Calculated properties

With HSE06 + Boltzmann transport with a constant mean free path, we obtain for InPd2Lu2 (P4/mbm) (r²SCAN geometry) (remark: the same calculation in r2SCAN missed its lab check) an apparent carrier density 1/(e·abs(⟨RH⟩)) at 295 K of 1.31 ×10²² cm⁻³ and a ratio of Hall mobility to mean free path (in nm) at 295 K of 2.02 cm²/Vs.
With HSE06 + Boltzmann transport with a constant mean free path, we obtain for C15 TaV2 (Fd-3m) (r2SCAN structure) (remark: the same calculation in r2SCAN missed its lab check) an apparent carrier density 1/(e·abs(⟨RH⟩)) at 295 K of 1.62 ×10²² cm⁻³ and a ratio of Hall mobility to mean free path (in nm) at 295 K of 3.60 cm²/Vs.
With HSE06 + Boltzmann transport with a constant mean free path, we obtain for Cu3Au-type InZr3 (r²SCAN geometry) (remark: the same calculation in r2SCAN missed its lab check) an apparent carrier density 1/(e·abs(⟨RH⟩)) at 295 K of 1.52 ×10²² cm⁻³ and a ratio of Hall mobility to mean free path (in nm) at 295 K of 2.76 cm²/Vs.
Calculations on Li (Fm-3m) (r2SCAN structure) with PBEsol + Boltzmann transport with a constant mean free path (remark: the same calculation in r2SCAN missed its lab check) yield an apparent carrier density 1/(e·abs(⟨RH⟩)) at 295 K of 5.32 ×10²² cm⁻³ and a ratio of Hall mobility to mean free path (in nm) at 295 K of 1.21 cm²/Vs.
Calculations on NiLaSi2 (Cmcm) (r²SCAN meta-GGA geometry, axes labelled b, a, c from longest to shortest) with PBEsol + Boltzmann transport with a constant mean free path (remark: the same calculation in r2SCAN missed its lab check; so anisotropic that a polycrystal's value can lie far from the mean) yield an apparent carrier density 1/(e·abs(⟨RH⟩)) at 295 K of 3.25 ×10²² cm⁻³ and a ratio of Hall mobility to mean free path (in nm) at 295 K of 1.28 cm²/Vs.
Calculations on Hf3Si2 (P4/mbm) (r2SCAN structure) with HSE06 + Boltzmann transport with a constant mean free path (remark: the same calculation in r2SCAN missed its lab check) yield an apparent carrier density 1/(e·abs(⟨RH⟩)) at 295 K of 11.9 ×10²² cm⁻³ and a ratio of Hall mobility to mean free path (in nm) at 295 K of 0.326 cm²/Vs.
With LAK + Boltzmann transport with a constant mean free path, we obtain for Hf3Sb (I-4) (r²SCAN geometry) (remark: the same calculation in r2SCAN missed its lab check; so anisotropic that a polycrystal's value can lie far from the mean) an apparent carrier density 1/(e·abs(⟨RH⟩)) at 295 K of 0.782 ×10²² cm⁻³ and a ratio of Hall mobility to mean free path (in nm) at 295 K of 1.77 cm²/Vs.
With r2SCAN + Boltzmann transport with a constant mean free path, we obtain for Ir2Ca2Si (C2/c) (relaxed using the r2SCAN functional, b the shortest axis and a the longest) (remark: this method missed its lab check; the bands' parts of the mean Hall coefficient nearly cancel, so unequal scattering could change even its sign; so anisotropic that a polycrystal's value can lie far from the mean) an apparent carrier density 1/(e·abs(⟨RH⟩)) at 295 K of 3.46 ×10²² cm⁻³ and a ratio of Hall mobility to mean free path (in nm) at 295 K of 0.456 cm²/Vs.
Calculations on AlAuLa (Pnma) (relaxed using the r2SCAN functional, b the shortest axis and a the longest) with r2SCAN with spin–orbit coupling + Boltzmann transport with a constant mean free path (remark: the same calculation in r2SCAN missed its lab check) yield an apparent carrier density 1/(e·abs(⟨RH⟩)) at 295 K of 3.51 ×10²² cm⁻³ and a ratio of Hall mobility to mean free path (in nm) at 295 K of 0.848 cm²/Vs.
Calculations on NiAs-type nickel bismuthide (r²SCAN geometry) with PBEsol + Boltzmann transport with a constant mean free path (remark: the same calculation in r2SCAN missed its lab check) yield an apparent carrier density 1/(e·abs(⟨RH⟩)) at 295 K of 7.24 ×10²² cm⁻³ and a ratio of Hall mobility to mean free path (in nm) at 295 K of 0.968 cm²/Vs.
Calculations on NiAs-type ScTe (P63/mmc) (r2SCAN structure) with r2SCAN with spin–orbit coupling + Boltzmann transport with a constant mean free path (remark: the same calculation in r2SCAN missed its lab check; without dispersion, so weakly bound layers or chains may lie too far apart; so anisotropic that a polycrystal's value can lie far from the mean) yield an apparent carrier density 1/(e·abs(⟨RH⟩)) at 295 K of 3.40 ×10²² cm⁻³ and a ratio of Hall mobility to mean free path (in nm) at 295 K of 0.920 cm²/Vs.
Calculations on TlPd2 (Pnma) (r2SCAN-relaxed structure, b < a < c) with r2SCAN + Boltzmann transport with a constant mean free path (remark: this method missed its lab check; the bands' parts of the mean Hall coefficient nearly cancel, so unequal scattering could change even its sign; so anisotropic that a polycrystal's value can lie far from the mean) yield an apparent carrier density 1/(e·abs(⟨RH⟩)) at 295 K of 6.81 ×10²² cm⁻³ and a ratio of Hall mobility to mean free path (in nm) at 295 K of 0.631 cm²/Vs.